First-principles data

RPBE//r2SCAN+rVV10 predicts that the etch step (*Si)SiF3 + Br(g) → *Si• + SiBrF3(g) (Br• breaking the last Si-Si back bond; once the site has reacted with 2 F2) on Si(111), with one F on each top Si atom (1.15 nm² cell) (remark: r2SCAN+rVV10 missed its lab check on barriers; an adsorbed atom starts beneath the surface; semilocal DFT tends to lower or remove radicals' barriers) has an activation barrier (from the adsorbed state) of 0.40 eV, a reverse barrier (from the adsorbed products) of 3.02 eV and an overall barrier (largest rise from any state to a later one, desorption included) of 0.46 eV. RPBE//r2SCAN+rVV10 gives the reaction Ta-N-H* + TiCl4 → Ta-N-TiCl3* + HCl (next cycle's ligand exchange; following N-H* + TaCl5 → N-TaCl4* + HCl and then N-TaCl4* + NH3 → N-TaCl3(NH2)* + HCl and then N-TaCl3(NH2)* + NH3 → N-TaCl2(NH2)2* + HCl and then N-TaCl2(NH2)2* + NH3 → N-TaCl(NH2)3* + HCl and then N-TaCl(NH2)3* + NH3 → N-Ta(NH2)4* + HCl; the grafted Ta is bonded to one NH of the surface) on β-Si3N4(0001) surface with 6.0 NH2/nm² and 6.0 NH/nm² (in-plane supercell area of 1.50 nm²) (remark: not checked against measurements) a reaction energy (from the separated reactants to the separated products) of 0.31 eV, a reaction energy (from the separated reactants to the adsorbed products, before desorption) of 0.34 eV and a desorption energy of the gaseous product of -0.03 eV. As measured, ZnSe (F-43m) has a defect level above the valence band of 0.46 eV (for Cr, donor (0/+), substitutional on cation site) and a defect level above the valence band of 0.44 eV (for Cr, single donor (0/+)). HISS gives a Cr-for-Zn substitution in ZnSe (net spin moment: 3 μB for charge +1, 4 μB for charge 0) (remark: this method missed its lab check) a transition level above valence band (+1/0) of 0.32 eV and a transition level below conduction band (+1/0) of 2.54 eV. r2SCAN on r2SCAN+rVV10 geometries gives a Si atom (bonded to N and 3 C; one of 2 alike) of intact adsorbed SiMe3(NHSiMe3) on bare AlN(10-10) (coverage 0.59 per nm²) (remark: at best metastable, as a reacted form is lower) a Bader charge of Si (ground state) of 2.83 e, a Bader charge of Si (with the core hole, counting its charge) of 2.02 e and an adsorbate's gain of Bader electrons with the core hole (which overstates the charge transfer) of 0.15. CCSD(T)//ωB97X-D3(BJ) gives the gas-phase DEA pathway of Mo(C2H4)(CO)3 with Mo(CO)3⁻ as the ionic fragment and C2H4 as the neutral fragment (remark: not checked against measurements) a thermochemical threshold energy at 0 K of -0.10 eV. DFT-PBEsol predicts that random substitution of aluminum by gallium in RuAl (Pm-3m, No. 221) (concentration 12% on the aluminum sublattice, 6.1 per 100 sites overall) has a typical distance from Ga to the nearest Ga of 3.80 Å, a typical distance from Ga to the nearest Al of 2.98 Å, a typical distance from Ga to the nearest Ru of 2.57 Å, a typical distance from Al to the nearest Al of 2.96 Å, a typical distance from Al to the nearest Ru of 2.57 Å and a typical distance from Ru to the nearest Ru of 2.97 Å. HSE06-D3//r2SCAN+rVV10 predicts that GaEt3 adsorbed on fluorinated bixbyite Y2O3(111), with 3.1 bridging F per nm² (coverage 0.52 per nm², intact) (remark: not checked against measurements) has an adsorption energy (negative if bound) of -2.14 eV. r2SCAN on r2SCAN+rVV10 geometries gives an O atom (in CHO2; bonded to C, and to In of the surface; one of 2 alike) of reacted HCOOH (split into CHO2 (on In) and H (on O)) on fluorinated bixbyite In2O3(111) at a bridging F coverage of 3.4 nm⁻² (θ = 0.56 nm⁻²) (remark: other products may be lower) a Bader charge of O (ground state) of -1.25 e, a Bader charge of O (with the core hole, counting its charge) of -0.72 e, an adsorbate's gain of Bader electrons with the core hole (which overstates the charge transfer) of 0.21 and a range of the initial-state O 1s shifts over the like atoms (highest less lowest) of 0.17 eV. HSE06-D3(BJ)//r2SCAN+rVV10 gives the reaction H2(g) + CH3* → H* + CH4(g) (exchange with a surface group; the molecule's H atom bonds to the surface group's C atom, and the rest of the molecule stays on the surface) at a surface Ga atom on otherwise uncovered GaP(110) (next to one H-capped P atom, supercell area 1.25 nm²) (remark: not checked against measurements) a reaction energy (from the separated reactants to the separated products) of 0.02 eV, a reaction energy (from the separated reactants to the adsorbed products, before desorption) of -0.24 eV and a desorption energy of the gaseous product of 0.26 eV. RPBE gives interstitial H next to a vacancy of Ti in TiSi2 (Cmcm) (remark: not checked against measurements) a formation energy relative to that of H's most stable site (extreme Ti-rich limit, where a native defect costs no energy) of 2.74 eV, a formation energy relative to that of H's most stable site (extreme Si-rich limit, where a native defect costs no energy) of 0.00 eV and a formation energy relative to that of H's most stable site (chemical potentials midway between their two extremes) of 1.10 eV. DD-r2SCAN gives La on Hf's site next to Si on Hf's site in HfSiO4 (I41/amd) (in its lowest form at each charge) (remark: not checked against measurements) a relaxation volume (charge -1, Fermi level at the valence band top) of 8.5 Å³, a relaxation volume (charge -1, Fermi level at the conduction band bottom) of 4.6 Å³, a slope of the formation energy with tensile biaxial strain in the (001) plane (charge -1, Fermi level at the valence band top) of -184 meV/%, a slope of the formation energy with tensile strain under uniaxial stress along [100] (charge -1, Fermi level at the valence band top, minimum over orientations) of -210 meV/% and a slope of the formation energy with tensile strain under uniaxial stress along [100] (charge -1, Fermi level at the valence band top, maximum over orientations) of 35 meV/%. LAK on r2SCAN geometries predicts that an In atom (bonded to 5 O; 3.42 Å from the defect) at an O vacancy holding two H (charge +2; as one H on metal and a hydroxyl; the missing O was bonded to 1 In and 2 Ga; nearest metals Ga at 1.9 Å, Ga at 2.2 Å, In at 2.8 Å, In at 3.4 Å and In at 3.5 Å) in amorphous phase of In-Ga-Zn-O with 3:1:1 cation stoichiometry (remark: such values missed their lab check, which had only other elements; a learned potential made the glass) has a quadrupole coupling C_Q of ¹¹⁵In of 173 MHz. LAK on r2SCAN geometries predicts that diamond (Fd-3m) with Bi on 0.781% of the C sites (1.4×10²¹ cm⁻³) (periodic array of neutral dopants, at the undoped r2SCAN lattice, no spin-orbit coupling) (remark: not checked against measurements; its carriers are neither clearly free nor bound) has a share of the conduction band edge on Bi of 8.0 % and a spin splitting of the conduction band edge (minority minus majority) of 0.019 eV. DFT (r2SCAN) gives I trapped at a vacancy of Ta in TaN (P-6m2) (I next to 6 N and 8 Ta) (remark: rough, from a coarse k-mesh) a relaxation volume of 7.6 Å³. ωB97M-V/C-PCM//B3LYP-D4 gives the aqueous cleavage of the Si-O bond of Si(CH3)(OH)2-OSiH3 (a cluster model of a low-k organosilicate) by water (helped by acetic acid) (3 extra explicit H2O, [etchant] = 1 M, associative pathway) (remark: this method missed its lab check) a Gibbs energy of the reactant complex relative to the separated reactants (25 °C) of 19.0 kJ/mol, a Gibbs energy of the intermediate relative to the separated reactants (adduct, 25 °C) of 71.5 kJ/mol, a Gibbs energy of the second transition state relative to the separated reactants (Si-O breaks and 2 H transfers, 25 °C) of 96.8 kJ/mol and a Gibbs energy of the product complex relative to the separated reactants (25 °C) of 24.6 kJ/mol. DFT (LDA) gives the Ruddlesden-Popper phase Sr3Ti2O7 with 2 Ba substituted for Sr in a cell of 2 formula units (lowest-energy arrangement found, stress-free, space group I4/mmm, axes of the ideal Ruddlesden-Popper cell with a ≤ b) (remark: the same calculation in r2SCAN+rVV10 missed its lab check) a soft-mode share of the ionic permittivity along a of 0.23 and a soft-mode share of the ionic permittivity along b of 0.23. hybrid DFT (HSE06) predicts that Ge_In defect near the interface between amorphous HfO2 and the amorphous In3GaZn2O8 beneath it (a-In3GaZn2O8 side, 0.7 Å from interface 2, site with 6 O nearest neighbors) (remark: one site in one model; one charge is only metastable; the glass itself may hold the carrier; this method missed its lab check) has a transition level above valence band of amorphous In3GaZn2O8 (0/-1) of 2.75 eV, a transition level below conduction band of amorphous In3GaZn2O8 (0/-1) of -0.48 eV, a transition level above valence band of amorphous HfO2 (0/-1) of 2.74 eV and a transition level below conduction band of amorphous HfO2 (0/-1) of 2.82 eV. RPBE on rescaled r2SCAN geometries gives a freestanding 0.89-nm-thick (001)-oriented thin film of Cu3Al (Pmmn, No. 59) (a shorter than b, 8 atomic layers, Al/Cu-terminated on both faces, cut 0.77 Å above the next Cu layer, 300 K, current along [010]) (remark: not checked against measurements) a ballistic conductance per width (Fermi level shifted by -0.2 eV) of 10.2 G₀/nm, a ballistic conductance per width (Fermi level shifted by -0.1 eV) of 9.46 G₀/nm, a ballistic conductance per width (Fermi level shifted by +0.1 eV) of 9.56 G₀/nm and a ballistic conductance per width (Fermi level shifted by +0.2 eV) of 10.0 G₀/nm. DFT-PBEsol gives the band of the Mo-O stretch of O bonded to Mo and two W (mixed with the symmetric W-O stretch of O bonded to Mo and two W; one mode per cell) at the reacting site before the step MoO2Cl* → MoO2* + Cl* (earlier: MoO2Cl2 dissociates at its bond to Cl) on bare W(110) (1.1 nm² cell) (remark: such values missed their lab check in r2SCAN+rVV10; other bonds also changed, which the equation doesn't show) a harmonic wavenumber of 538 cm-1. ωB97M-V//ωB97X-D3(BJ) gives the pre-reaction complex of the gas-phase protolysis AlH(CH3)2 + (CH3)2NNH2 → Al(CH3N(CH3)NH)(CH3)2 + H2 (spin singlet) (remark: not checked against measurements) an enthalpy at 298 K relative to the separated reactants of -118.9 kJ/mol. DFT (r2SCAN) gives an O atom (bonded to 1 In, 1 Ga and 2 Zn; 2.81 Å from the defect) at an O vacancy with one H 2.8 Å away (charge -1; as H on metal; the missing O was bonded to 4 In; the metals nearest to the vacant site are In at 1.7 Å, In at 2.0 Å, In at 2.2 Å, In at 2.4 Å and Ga at 3.4 Å) in amorphous phase of In-Ga-Zn-O with 3:2:1 cation stoichiometry (remark: not checked against measurements; a learned potential made the glass; it may ionize in a larger cell; metals trap two of the electrons, and in HSE06 such forms are almost never as stable as charge +1; without the cell's charged background, about 0.2 eV higher per unit of positive charge; with the core hole its sign may differ) an initial-state O 1s binding-energy shift (relative to its element's mean in the defect-free film) of -0.12 eV and an initial-state O 1s binding-energy shift (relative to the same atom without the defect) of -0.33 eV. G0W0@ωB97X-D3(BJ)//ωB97X-D3(BJ) predicts that gaseous InMe3(OMe2) (name: (dimethyl ether)trimethylindium) (remark: not checked against measurements) has a binding energy of occupied level 14 (counted from the highest, with levels of like energy grouped) of 23.1 eV, a binding energy of occupied level 15 (counted from the highest, with levels of like energy grouped) of 24.3 eV and a binding energy of occupied level 16 (counted from the highest, with levels of like energy grouped) of 32.9 eV. rev-vdW-DF2 gives one Re atom on free-standing monolayer 1H-NbS2 with two S vacancies, one in each face and as close as they can be (where it lands) a Bader charge of Re of -0.19 e, a Hirshfeld moment of Re of 0.00 μB, a net spin moment of 0.0 μB, a shortest Re-Nb distance of 2.45 Å and a shortest Re-S distance of 2.46 Å. DFT (r2SCAN) gives Y at the bcc Mo Σ19 (116)[1-10] symmetric tilt boundary (0.61 nm² per solute atom) (remark: only its sign was checked against measurements) a Rice-Wang change in the work of separation per solute atom (negative if embrittling) (solute left where the cleavage finds it) of 0.21 eV and a change in the work of separation per area (solute left where the cleavage finds it) of 0.05 J/m². RPBE at r2SCAN's lattice predicts that C on Si's site next to Sc on Si's site in 4H-SiC (P63mc) (4H polytype, charge -1, C1 symmetry, local vibrational mode: the 2nd highest of 5, mostly of atoms other than the defect's C, in a phonon gap) (remark: its lab check passed, but had no case like this) has a harmonic wavenumber (96-site cell, one k-point) of 703 cm-1. DFT (r2SCAN) predicts that a Re-for-W substitution in WO3 (P21/c, No. 14) (remark: this charge state isn't settled) has a distance from the Re atom to its nearest neighbour, O (charge 0) of 1.72 Å and a displacement of the Re atom from the lattice site (charge 0) of 0.07 Å. RPBE on r2SCAN+rVV10 geometries gives h-BN monolayer, free-standing, with a 21.8° tilt grain boundary of 5- and 7-membered rings with like-atom N-N bonds, and one Hf atom (remark: not checked against measurements; a trap on the path costs more to leave; from below, a trap on the path costs more to leave; the highest hop lies on one face, not in the crossing; assumes that the spin changes freely) a barrier to pass through the sheet from where it lands (from above) of 0.39 eV and a barrier to pass through the sheet from where it lands (from below) of 0.56 eV. HSE06 on r2SCAN+rVV10 geometries predicts that the 180-degree domain wall lying in (100) in ferroelectric Pca21 HfO2 (unflipped tetragonal pattern, half-cell-shifted polar layers, under 0% (a) and +1.5% (b) strain orthogonal to the polar axis) (remark: not checked against measurements; no true barrier, as the top lies below an end in this method) has a barrier for the whole wall to move one step (with oxygen staying in its cation tetrahedron) of -12.8 mJ/m². rev-vdW-DF2 gives atomic O adsorbed on Ru(0001) precovered with 1.3 cod per nm² (1.59 nm² cell, cod: 1,5-cyclooctadiene) a net Bader charge on the adsorbate of -0.88 e, a work function change on adsorption of 0.01 eV and a highest harmonic wavenumber of the adsorbate of 467 cm-1. optB86b-vdW gives a bilayer of WSiGeN4 (N-Si-N-W-N-Ge-N from the bottom) on WSiGeN4 (N-Ge-N-W-N-Si-N from the bottom) midway between AbBcBbA BaAcAaB and AbBcBbA CbBaBbC stacking (stacking notation starts at the bottom, capitals mark anions) (remark: not checked against measurements) an energy relative to AbBcBbA BaAcAaB stacking of 40.15 meV per unit cell and an interlayer spacing between the facing atomic planes of 3.086 Å. binary-encounter-Bethe (BEB) theory on G0W0 levels//ωB97X-D3(BJ) predicts that gaseous GeCl2(SMe2) (name: dichloro(dimethyl sulfide)germanium) (remark: not checked against measurements) has an electron energy at the peak of the ionization cross section of 64 eV. RPBE predicts that Se substituting for Cu at the Σ5 (210)[001] symmetric tilt grain boundary in fcc Cu (one Se atom per 0.14 nm² of boundary, pulled along its normal at 0 K with the lateral lattice held, 30-site bicrystal 3.6 Å across at its narrowest with boundaries 12 Å apart, strain counted from the clean bicrystal's length, tension positive) (remark: not fully relaxed; a rearranged structure's, as it has already given way in part) has a normal stress (at 9.75% strain) of 1.8 GPa, a normal stress (at 10.5% strain) of 1.2 GPa, a normal stress (at 12% strain) of 2.3 GPa and a normal stress (at 18% strain) of 1.6 GPa.